Calculations on the $\mathrm{Au_{Si}}$ defect in eta-Fe$_5$Si$_3$ (1 out of 12) with DFT-PBEsol yield a substitution energy of 3.38 eV.
With WC, we obtain for the $\mathrm{Lu_{Sc}}$ defect in monoclinic O$_2$Sc [C2/m] (1 out of 8) (remark: doubtful: it includes the strain energy of another functional's geometry) a substitution energy of 0.14 eV.
Calculations on the $\mathrm{Ta_{Hf}}$ defect in cubic HfMoNb$_2$ [F-43m] (1 out of 8) with MACE-MPA-0 (machine-learned potential) yield a substitution energy of -0.34 eV.
Calculations on the $\mathrm{Hf_{W}}$ defect in hexagonal Rh$_3$W [P6$_3$/mmc] (1 out of 6) with hybrid DFT (HSE06) yield a substitution energy of -2.37 eV.
With vdW-DF-cx, we obtain for Se substituting for As (site 2 of 2) in In4Ga4As3Sb5 [P1] (1 in 6) (remark: doubtful: it includes the strain energy of another functional's geometry) a substitution energy of -0.30 eV.
With hybrid DFT (HSE06), we obtain for the $\mathrm{As_{N}}$ defect (site 8 of 8) in monoclinic Ga$_4$In$_3$N$_8$Sc [Pm] (1 out of 16) (remark: doubtful: it includes the strain energy of another functional's geometry) a substitution energy of 1.20 eV.
Calculations on the $\mathrm{Sb_{Ge}}$ defect in tetragonal GeRhZr$_4$ [I422] (1 out of 4) with rev-vdW-DF2 (remark: doubtful: it includes the strain energy of another functional's geometry) yield a substitution energy of 0.63 eV.
With SevenNet-0 (machine-learned potential), we obtain for the $\mathrm{P_{N}}$ defect (site 3 of 4) in monoclinic N$_3$NbSr$_2$ [C2/c] (1 out of 12) a substitution energy of 0.58 eV.
Calculations on the $\mathrm{Se_{S}}$ defect (next to 3 Co and 1 S) in rhombohedral Co$_3$CuS$_8$ [R-3] (1 out of 16) with MACE-MPA-0 (machine-learned potential) yield a substitution energy of 0.08 eV.
With DFT (LDA), we obtain for Tl substituting for In (site 2 of 2) in Y12In3Al [P4/mmm] (1 in 6) (remark: doubtful: it includes the strain energy of another functional's geometry) a substitution energy of 0.18 eV.
With DFT (r2SCAN), we obtain for Ga substituting for Pt (site 2 of 3) in Pt3Al [P4/mbm] (1 in 24) a substitution energy of -0.73 eV.
Calculations on Zr substituting for Ti in Ti3NbN4 [Pm-3m] (1 in 12) with mBEEF (remark: doubtful: it includes the strain energy of another functional's geometry) yield a substitution energy of 0.16 eV.
Calculations on the $\mathrm{Zr_{Mo}}$ defect (site 1 of 3) in rhombohedral Mo$_5$N$_6$W [R32] (1 out of 20) with DFT (r2SCAN) yield a substitution energy of -3.14 eV.
Calculations on the $\mathrm{Sn_{Sb}}$ defect in orthorhombic As$_3$Ga$_2$In$_2$Sb [Fmm2] (1 out of 4) with DFT (LDA) (remark: doubtful: it includes the strain energy of another functional's geometry) yield a substitution energy of 0.85 eV.
Calculations on the $\mathrm{In_{Ga}}$ defect in cubic GaNiSn [F-43m] (1 out of 8) with DFT-PBEsol yield a substitution energy of 0.36 eV.
Calculations on the $\mathrm{Ga_{Zn}}$ defect (site 3 of 3) in orthorhombic PdSr$_4$Zn$_3$ [Pmm2] (1 out of 12) with SevenNet-l3i5 (machine-learned potential) yield a substitution energy of -0.44 eV.
Calculations on the $\mathrm{Sb_{Si}}$ defect (site 4 of 7) in monoclinic C$_3$Si$_7$ [Cm] (1 out of 21) with r²SCAN+D3(BJ)-ATM (remark: doubtful: it includes the strain energy of another functional's geometry) yield a substitution energy of 1.61 eV.
With r²SCAN+rVV10, we obtain for the $\mathrm{Cs_{K}}$ defect (9-fold site) in Ruddlesden-Popper F$_7$K$_3$Ni$_2$ (1 out of 6) (remark: not the ground state) a substitution energy of 0.39 eV.
Calculations on the $\mathrm{B_{S}}$ defect in a sheet of CoSTe (1 out of 12) with DFT (LDA) (remark: doubtful: it includes the strain energy of another functional's geometry) yield a substitution energy of 2.63 eV.
Calculations on the $\mathrm{Al_{Zn}}$ defect in tetragonal CdHgS$_4$Zn$_2$ [P-42m] (1 out of 8) with DFT-PBEsol yield a substitution energy of 0.09 eV.
Calculations on the $\mathrm{Cu_{Ni}}$ defect in γ-Ni$_2$O$_4$Si (1 out of 8) with DFT-PBEsol yield a substitution energy of 0.64 eV.
Calculations on the $\mathrm{Li_{Au}}$ defect (8-fold site) in tetragonal Au$_6$Mg [P4/mmm] (1 out of 24) with DFT (r2SCAN) yield a substitution energy of -0.84 eV.
Calculations on Mo substituting for Zr (3-fold site) in Zr3GeN2 [P63/mmc] (1 in 18) with hybrid DFT (HSE06) (remark: doubtful: it includes the strain energy of another functional's geometry) yield a substitution energy of 2.16 eV.
With DFT-PBEsol, we obtain for Se substituting for O in delafossite AgAlO2 [R-3m] (1 in 26) (remark: doubtful: the cell isn't fully relaxed) a substitution energy of 5.14 eV.